We ran r2SCAN meta-GGA on a Ru_Ir center in Ti2IrAl3 (P6_3/mmc) (on 1 of 6 sublattice sites) and found that its lattice parameter a is 5.142 Å, its cell parameter along the c axis is 8.116 Å, its average nearest-neighbor distance at the 6-coordinate dopant site is 2.518 Å and its volume change per atom is -0.056 %.
When a (110) slab of MgMnRhPt (F-43m) (4.3 Å thick film) is calculated with PBEsol+SOC, the D(E) averaged from about 0.2 eV below to about 0.2 eV above E_F is 0.829 states/eV per atom, the largest single-site spin moment (m_max) is 3.565 μ_B and the maximum magnitude of the site-projected orbital moment is 0.028 μ_B.
We ran r2SCAN meta-GGA on a (001) slab of Pd2AsSe (P2_1/c) (11.4 Å thick film) and found that its theoretical energy band gap is 0.00 eV.
We ran GGA-PBEsol on the (001) surface of Sc2Zr3Ni2 (C2/m) (15.0 Å film) and found that its D(E) averaged from about 0.2 eV below to about 0.2 eV above E_F is 1.027 states/eV per atom.
We ran DD-RSH-CAM on a vanadium-on-Sn substitution in Cd2SnSe4 (I-4) (on 1 of 5 sublattice sites) and found that its theoretical HOMO-LUMO energy gap ΔE_HL is 2.325 eV, its total spin moment m_s of the cell is 1 μ_B and its largest single-site spin moment (m_max) is 1.403 μ_B.
When KLiCrO4 (I-4) is calculated with HSE06 hybrid DFT, the theoretical minimum direct band gap is 4.742 eV and the directionally averaged hole effective mass (harmonic mean) is 5.568 m_0.
When TaWMo2 (Imm2) is calculated with HSE03, the D(E) averaged from about 0.4 eV below to about 0.4 eV above E_F is 0.388 states/eV per atom.
We ran MVS on a (001) slab of scheelite-type RbO4I (9.7 Å thick film) and found that its conduction band minimum below the vacuum level is 4.23 eV.